Simulation summary

crystal & system & theory & remark & result \\
\hline
amorphous Cu46Zr46Al8 & - & r2SCAN meta-GGA & a learned potential made the glass & harmonic c$_V$ at 500 K 0.333 J/g·K; harmonic c$_V$ at 600 K 0.335 J/g·K \\
Al–Hf–O glass (25 at.% Al, 12.5 at.% Hf and 62.5 at.% O) & substitutional Cl impurity at the O site, arithmetic mean over sites, Fermi level at E$_V$, with respect to molecular Cl$_2$ and molecular O$_2$ & HSE06 hybrid DFT & this method failed its lab check; a learned potential made the glass & defect formation energy E$_f$ in the +1 charge state 0.42 eV \\